Calculated properties

When P63/mmc Ti(0001) on Fd-3m LaRh2(111) is calculated with r²SCAN+rVV10, the interfacial work of separation is 3.33 J/m2, the shortest nearest-neighbor distance across the interface is 2.34 Å and the ΔΦ (Ti relative to LaRh2) is 1.53 eV.
When the interface of Hg0.1875Zn0.3125Mg0.5S with HgxZn1−xS (x = 0.375) grown on GaAs(001) is calculated with HSE06 with spin–orbit coupling, the ΔE_c (Hg0.375Zn0.625S relative to Hg0.1875Zn0.3125Mg0.5S) is -0.590 eV, the ΔE_v (Hg0.1875Zn0.3125Mg0.5S relative to Hg0.375Zn0.625S) is -0.522 eV, the computed band gap E_g of Hg0.1875Zn0.3125Mg0.5S is 2.944 eV and the computed band gap E_g of Hg0.375Zn0.625S is 1.832 eV.
We ran r²SCAN with HSE06 band edges on the ErAu2–AlP (001) interface (remark: this method failed its lab check; 4f levels left out) and found that its electron barrier height is 0.23 eV and its hole barrier height is 2.03 eV.
When 1L WSi2N4 in contact with Rh (100) is calculated with r²SCAN+rVV10, the ideal work of separation (unrelaxed) is 0.593 J/m2, the interlayer distance is 2.771 Å, the work function Φ of the contact is 5.196 eV and the sheet-induced vacuum level shift is -1.306 eV.
We ran DFT-r2SCAN on the Sc–Cd2SeTe (110) interface and found that its interfacial energy per unit area (γ_int) is -1.63 J/m2.
When the interface of InAs with InxAl1−xP (x = 0.625) grown on InP(001) is calculated with HSE06 with spin–orbit coupling, the ΔE_c (In0.625Al0.375P relative to InAs) is 0.975 eV, the ΔE_v (InAs relative to In0.625Al0.375P) is 0.643 eV, the computed band gap E_g of InAs is 0.319 eV and the computed band gap E_g of In0.625Al0.375P is 1.937 eV.
We ran r²SCAN with hybrid band edges on a Sc2O3 gate dielectric on InSb (remark: a learned potential made the glass; this method failed its lab check) and found that its ΔE_c (Sc2O3 relative to InSb) is 3.278 eV and its ΔE_v (InSb relative to Sc2O3) is 2.483 eV.
We ran r²SCAN with HSE06 band edges on the LaSi–Si (001) interface, with interfacial In (remark: this method failed its lab check) and found that its electron barrier height is 0.23 eV and its hole barrier height is 0.89 eV.
When Mg3P2 (110) with a NbRu (101) overlayer is calculated with r²SCAN+rVV10, the shortest nearest-neighbor distance across the interface is 2.37 Å and the interface dipole is 1.04 eV.
When ZnGeAs2 (110) with a Si (110) overlayer is calculated with r²SCAN+rVV10, the interfacial work of separation is 2.42 J/m2, the distance between the closest film and substrate atoms is 2.36 Å and the interface dipole is 0.19 eV.
We ran r²SCAN+rVV10 on V2O5 (001) with a KN3 (100) overlayer and found that its interfacial work of separation is 0.32 J/m2, its shortest nearest-neighbor distance across the interface is 2.83 Å and its interface dipole is -1.70 eV.
We ran r²SCAN+rVV10 on Ba4Ta2O9 (0001) with a ThRh3 (111) overlayer (remark: this method failed a lab check: work of separation) and found that its interfacial work of separation is 1.27 J/m2.